First-principles data

| compound | space group | theory | result |
|---|---|---|---|
| lead phosphide (PbP) | Pmma | r²SCAN | rms electron velocity at the Fermi level 11.26 10⁵ m/s; plasma frequency along the a axis 6.10 eV; plasma frequency ωp along b 5.35 eV; intraband plasma frequency for c-axis polarisation 4.79 eV |
| hafnium vanadium silicide (HfVSi) | P4/nmm | r²SCAN | rms electron velocity at the Fermi level 4.86 10⁵ m/s; plasma frequency along the a axis 4.23 eV; plasma frequency ωp along b 4.23 eV; intraband plasma frequency for c-axis polarisation 2.83 eV |
| copper telluride (Cu5Te4) | Amm2 | r²SCAN | rms electron velocity at the Fermi level 5.63 10⁵ m/s; plasma frequency along the a axis 4.61 eV; plasma frequency ωp along b 4.34 eV; intraband plasma frequency for c-axis polarisation 2.77 eV |
| tin antimonide (Sn4Sb3) | R-3m | r²SCAN | rms electron velocity at the Fermi level 10.69 10⁵ m/s; plasma frequency along the a axis 6.16 eV; plasma frequency ωp along b 6.16 eV; intraband plasma frequency for c-axis polarisation 4.21 eV |
| Nb2O3F3 | I213 | r²SCAN | rms electron velocity at the Fermi level 3.97 10⁵ m/s |
| Cs2YBi | Cmcm | r²SCAN | rms electron velocity at the Fermi level 3.64 10⁵ m/s; plasma frequency along the a axis 2.60 eV; plasma frequency ωp along b 0.70 eV; intraband plasma frequency for c-axis polarisation 2.81 eV |
| nickel telluride (Ni2Te) | P63/mmc | r²SCAN | rms electron velocity at the Fermi level 4.91 10⁵ m/s; plasma frequency along the a axis 5.61 eV; plasma frequency ωp along b 5.61 eV; intraband plasma frequency for c-axis polarisation 5.76 eV |
| gold germanide (AuGe) | Pmma | r²SCAN | rms electron velocity at the Fermi level 7.32 10⁵ m/s; plasma frequency along the a axis 4.64 eV; plasma frequency ωp along b 3.75 eV; intraband plasma frequency for c-axis polarisation 1.06 eV |
| gallium silicide (Ga4Si) | I4/m | r²SCAN | rms electron velocity at the Fermi level 14.82 10⁵ m/s; plasma frequency along the a axis 10.96 eV; plasma frequency ωp along b 10.96 eV; intraband plasma frequency for c-axis polarisation 11.20 eV |
| copper germanide | P63/mmc | r²SCAN | rms electron velocity at the Fermi level 9.26 10⁵ m/s; plasma frequency along the a axis 6.58 eV; plasma frequency ωp along b 6.58 eV; intraband plasma frequency for c-axis polarisation 7.21 eV |
| iridium ditelluride | P-3m1 | r²SCAN | rms electron velocity at the Fermi level 6.45 10⁵ m/s |
| V2RhIr intermetallic | Amm2 | r²SCAN | rms electron velocity at the Fermi level 3.93 10⁵ m/s |
| aluminum germanide (Al3Ge) | Pmma | r²SCAN | rms electron velocity at the Fermi level 9.55 10⁵ m/s; plasma frequency along the a axis 7.65 eV; plasma frequency ωp along b 7.55 eV; intraband plasma frequency for c-axis polarisation 4.48 eV |
| Po2Te | P4/mmm | r²SCAN | rms electron velocity at the Fermi level 15.80 10⁵ m/s; plasma frequency along the a axis 10.54 eV; plasma frequency ωp along b 10.54 eV; intraband plasma frequency for c-axis polarisation 9.53 eV |
| Lu4GeAs3 | Pm-3m | r²SCAN | rms electron velocity at the Fermi level 6.67 10⁵ m/s |
| neodymium nickel antimonide (NdNiSb2) | P4/nmm | r²SCAN | rms electron velocity at the Fermi level 4.69 10⁵ m/s; anisotropy ratio of the plasma frequency (max/min) 1.94 |